DFT results

At the r2SCAN+rVV10//rev-vdW-DF2 level, the reaction of adsorbed Ru(C<sub>2</sub>H<sub>5</sub>) with adsorbed H to give adsorbed Ru and adsorbed C<sub>2</sub>H<sub>6</sub> on the (10-15) surface of ruthenium (remark: the same calculation in rev-vdW-DF2 missed its lab check) shows an E<sub>TS</sub> − E<sub>IS</sub>, with the reactants adsorbed separately as the initial state of 1.41 eV.

At the r2SCAN+rVV10//rev-vdW-DF2 level, the reaction of adsorbed H<sub>2</sub> with adsorbed F to give adsorbed HF and adsorbed H on Mo(110) pre-covered with 10.7 F atoms per nm² (supercell area of 1.12 nm²) (remark: the same calculation in rev-vdW-DF2 missed its lab check on clean surfaces' barriers; an adsorbed state may be short-lived; the layer rearranges into a higher form than its reference, and a lower one may exist; the layer has a lower arrangement that the search missed) shows an E<sub>TS</sub> − E<sub>IS</sub>, with the reactants adsorbed separately as the initial state of 1.04 eV.

According to RPBE//rev-vdW-DF2, the reaction of adsorbed Ir(CH<sub>2</sub>CHCH<sub>2</sub>) with adsorbed H to give adsorbed Ir and adsorbed CH<sub>3</sub>CHCH<sub>2</sub> on the (111) surface of iridium (remark: the saddle is only one stage's, and another may be higher; DFT didn't follow the whole path) has an E<sub>TS</sub> − E<sub>IS</sub>, with the reactants adsorbed separately as the initial state of 2.01 eV.

According to r2SCAN+rVV10//rev-vdW-DF2, the elementary step cyclo[C(CH<sub>2</sub>)CHCHCHCH]* + O* -> cyclo[C(CH)CHCHCHCH]* + OH* on the Rh(111) surface (remark: the same calculation in rev-vdW-DF2 missed its lab check; the slab's lower magnetic state isn't used) has an E<sub>TS</sub> − E<sub>IS</sub>, with the reactants adsorbed separately as the initial state of 1.77 eV.